Simulation summary

RPBE//rev-vdW-DF2 run on surface reaction MoO(CH2CHCH2)_ads → MoO_ads + CH2CHCH2_ads over Mo(321) (remark: this method puts whole depositions too far uphill) finished: reaction energy E_rxn, non-interacting separate adsorbates = -0.53 eV
optB88-vdW//r2SCAN+rVV10 run on clean (0001) surface of ruthenium, reaction CoCp(CO)2 → C7H4CoO2* + H* (by C-H scission; CoCp(CO)2 = dicarbonyl(cyclopentadienyl)cobalt) at a full inhibitor layer of (dimethylamino)trimethylsilane (bound by SiMe3(NMe2) → SiC5H14N* + ½ H2; 1.9 per nm²), lateral cell area: 1.57 nm² (remark: not checked against measurements; the inhibitors move aside, over an unknown barrier) finished: reaction energy with the products still adsorbed, referenced to the separated reactants = -1.49 eV
HSE06-D3(BJ)//r2SCAN+rVV10 run on amorphous SiO2 with 4.1 OH per nm², reaction O-H* + HfI4 → O-HfI3* + HI at a full inhibitor layer of (dimethylamino)trimethylsilane (bound by SiMe3(NMe2) + H* → SiC3H9* + C2H7N; 2.8 per nm²), 1.45 nm² cell (remark: not checked against measurements; one patch of a glass that a learned potential made; the slab has a lower form) finished: reaction energy with the products still adsorbed, referenced to the separated reactants = 0.89 eV, energy of the separated products relative to the separated reactants = 0.90 eV